Computed values

hexagonal BN, C_{N}-C_{N} associate, at the measured lattice, charge +1, spin 1/2, about C2v symmetry, nucleus: B with 2 N at 1.42 to 1.44 Å and 1 C at 1.54 Å, 1.54 Å from the atom with the most spin, mean of 2 alike; DFT-HSE06; CQ(¹¹B) 4.11 MHz; η 0.10; atomic spin population (Voronoi partitioning) 0.006 electrons; PAW-sphere s spin population of the atom -0.002 electrons; spin-up minus spin-down p occupation in the atom's PAW sphere -0.005 electrons